## ferroelectric Pca2_1 ZrO2(001) film sandwiched between Zr(0001) electrodes under short-circuit conditions, film thickness: 8 cation planes, electrodes: hcp Zr strained to the film, interfaces: abrupt, single domain, P reference: cubic fluorite
TASK on r2SCAN+rVV10 geometries results
remark: the same calculation in HSE06 missed its lab check; the electrode is strained by up to 6.2%; an electrode reconstructed
electron barrier height for polarization directed away from the interface: 0.91 eV
electron barrier Φe at the interface with positive bound polarization charge: 0.71 eV

## amorphous In-Zn-O with In:Zn = 1:2, Zn atom (bonded to 4 O; 2.63 Å from the defect) at an O vacancy holding two H (charge +2; as one H on metal and a hydroxyl; the missing O was bonded to 1 In and 3 Zn; nearest metals Zn at 1.9 Å, Zn at 2.0 Å, In at 2.2 Å, Zn at 2.2 Å and Zn at 2.8 Å)
HSE06 on r2SCAN geometries results
remark: such values missed their lab check; a learned potential made the glass; the sign means little, as η is near 1
⁶⁷Zn quadrupole coupling constant (C_Q): -16.2 MHz

## Ru2Al3 (space group #139), argon interstitial, in equilibrium with argon at 1 bar, assuming no compound precipitates
PBEsol on rescaled r2SCAN geometries results
remark: not checked against measurements; the small cell strains the interstitial, raising its energy
common logarithm of the equilibrium Ar-to-host atom ratio in solid solution at 100 °C: -149.3
common logarithm of the equilibrium Ar-to-host atom ratio in solid solution at 400 °C: -86.0
common logarithm of the equilibrium Ar-to-host atom ratio in solid solution at 800 °C: -56.7

## amorphous In-Ga oxide (In:Ga = 1:5), O atom (bonded to 1 In and 2 Ga; 2.70 Å from the defect) at an O vacancy (charge +2; the missing O was bonded to 3 Ga; nearest metals Ga at 2.2 Å, Ga at 2.3 Å, Ga at 2.3 Å, Ga at 3.4 Å and In at 3.4 Å)
LAK on r2SCAN geometries results
remark: such values missed their lab check; a learned potential made the glass
¹⁷O quadrupole coupling C_Q (eQV_zz/h): 5.68 MHz

## subsurface interstitial F under the ferromagnetic Co(0001) surface, least strongly bound atom of the F adlayer (10.5 nm⁻², 5 per cell), lowest-energy site at a depth of 2.15 to 4.3 Å, other adatoms remaining on the surface
rev-vdW-DF2 results
remark: metastable, as a structure with a displaced host atom lies lower
maximal host-lattice displacement u_max produced jointly by all F atoms in the cell: 0.84 Å
total host strain energy E_strain from all F atoms in the cell: 2.63 eV

## amorphous 3:1:2 indium-gallium-zinc oxide, In atom (neighbours O at 2.06, 2.10, 2.13, 2.13 and 2.17 Å; nearest metal Zn at 2.87 Å; 6.23 Å from the defect) at an O vacancy holding one H (charge 0; as H on metal; the missing O was bonded to 2 In and 1 Ga; nearest metals Ga at 1.8 Å, In at 2.4 Å, In at 2.5 Å, Ga at 3.1 Å and Zn at 3.2 Å)
LAK on r2SCAN geometries results
remark: not checked against measurements; a learned potential made the glass; it may ionize in a larger cell; the isotropic part lacks core polarization; this form is never the stable one in HSE06
¹¹⁵In isotropic hyperfine coupling constant: 78.0 MHz
¹¹⁵In hyperfine coupling tensor principal component (smallest in magnitude): 76.0 MHz
¹¹⁵In HFCC (intermediate-magnitude principal component): 76.0 MHz
principal value of A(¹¹⁵In) with the largest magnitude: 83.0 MHz

## amorphous LaAlO3, one H2 molecule, at one cell's bottleneck, in a ring of 2 Al, 2 La and 4 O atoms, centred 1.13 Å from the nearest atom of the undisturbed glass, closest contact H to O 1.87 Å
r2SCAN on r2SCAN+rVV10 geometries results
remark: not checked against measurements; a learned potential made the glass; bonds of the glass change; for the intact gas, which may also react with the glass; a lower site may be missing
diffusion activation energy ED (maximum along the most favourable pathway through the glass, measured from the most stable site): 1.23 eV

## α-quartz silica, fluorine interstitial, M_tot = 0 μ_B at q = +1, M_tot = 1 μ_B at q = 0, metastable state at q = +1
DFT-HSE06 results
remark: the same atoms are lower as another defect; one vibration describes it poorly; such values missed their lab check
1D effective phonon energy ħΩ, charge +1, +1/0 CCD: 34 meV
Huang–Rhys factor S for relaxation in charge state 0 from the geometry of charge state +1: 180
1D effective phonon energy ħΩ, charge 0, +1/0 CCD: 29 meV
free-to-bound emission linewidth at 0 K (electron capture in charge state +1): 1.02 eV

## cubic scandia (space group #206), titanium interstitial, using elemental reference phases for the atomic chemical potentials
rev-vdW-DF2 with HSE06 band edges results
remark: a lower state may be missing; an unsure finite-size correction; not checked against measurements
midgap formation energy: 0.75 eV
most stable charge state with the Fermi level at midgap: 3 e

## amorphous In2O3, O atom (bonded to 3 In; 3.43 Å from the defect) at an O vacancy (charge +2; the missing O was bonded to 3 In; nearest metals In at 2.2 Å, In at 2.3 Å, In at 2.4 Å, In at 3.1 Å and In at 3.2 Å)
DFT-r2SCAN results
remark: such values missed their lab check; a learned potential made the glass
¹⁷O quadrupole coupling C_Q (eQV_zz/h): 4.52 MHz
quadrupolar asymmetry parameter ηQ: 0.49

## the reaction Si3H8* → SiH3SiHSiH3* + H* on Si-terminated IrSi(011) (axes b < a < c) precovered with 8.9 Cl per nm², 1.57 nm² cell
harmonic transition-state theory on r2SCAN+rVV10//rev-vdW-DF2 results
remark: the same calculation in rev-vdW-DF2 missed its lab check on clean surfaces' barriers; any barrier to entering the layer is left out
log10 γ (reaction probability per gas-phase collision with the surface, no blocking by the layer, 300 °C): -8.9

## Al2SeTe2 monolayer, α-In2Se3 structure, selenium-aluminum-tellurium-aluminum-tellurium from the bottom, coherent reversal at constant lattice from tetrahedral-bottom, octahedral-top, s = all-atom path length, polar form with tetrahedral site at bottom
r2SCAN+rVV10 results
remark: not checked against measurements
electrostatic potential step ΔV at path length s = 4.93 Å (upper minus lower vacuum): 1.77 V

## amorphous 1:3:2 indium-gallium-zinc oxide, O atom (bonded to 2 Ga and 1 Zn at 1.82 to 1.98 Å), pristine structure from quench run 8
r2SCAN with semicore states results
remark: such values missed their lab check; a learned potential made the glass
¹⁷O quadrupole coupling C_Q (eQV_zz/h): 5.41 MHz

## polar-face SiO2/4H-SiC structure with one Si atom near the interface replaced by La, 4H-SiC(000-1)/SiO2, C face, interface 2, 0.9 Å inside the SiC, site coordination 4 C
HISS results
remark: one site in one model; includes a wider rearrangement of the stack; not converged with the cell's size
Hubbard U of the defect level, U_eff, with q = -1 as the middle charge state: 1.73 eV

## non-crystalline Ga2O3, O atom (bonded to 3 Ga; to 2 Ga without the defect; 2.75 Å from the defect) at interstitial H (charge -1; as H on metal; nearest metals Ga at 1.5 Å, Ga at 2.6 Å, Ga at 3.4 Å, Ga at 3.4 Å and Ga at 3.5 Å)
DFT-r2SCAN results
remark: not checked against measurements; a learned potential made the glass; usually not the lowest form at this charge; without the cell's charged background, about 0.2 eV higher per unit of positive charge; with the core hole its sign may differ
O 1s binding energy shift without final-state effects, relative to the O average in the defect-free film: -0.91 eV
initial-state O 1s core-level shift (CLS) from the same atom's binding energy in the pristine structure: 0.18 eV

## amorphous ZnSnO3, reaction Zn-O + H2O → Zn-OH + H-O of one molecule with one Zn-O bond, at one 1.98 Å bond picked for a low product, with the attacked Zn bonded to 5 O, and the leaving O to 2 Zn and 2 Sn at angles of 94°, 102° and 108° to the bond, with the molecule beside it, before it reacts
r2SCAN+rVV10 results
remark: a learned potential made the glass
partial charge of the attacked zinc from Bader analysis: 1.31 e
Bader charge of the leaving oxygen: -1.26 e
Bader charge of the molecule-derived O: -1.34 e
AIM charge on the hydrogen atom being transferred: 0.67 e